Simulation summary

At the PBEsol + Landauer transport level, Mn at the Σ17 (410)[001] symmetric tilt grain boundary in fcc Cu (substitutional (Cu replaced), solute loading 3.79 atoms per nm²) (remark: the same calculation in r2SCAN missed its lab check on pure metals' clean boundaries; the functionals differ widely on the added resistance; what a magnetic solute adds depends strongly on the functional; may not be converged) shows a spin-resolved specific resistance (spin up) of 0.289 fΩ m² and a spin-down channel area-specific resistance of 0.473 fΩ m².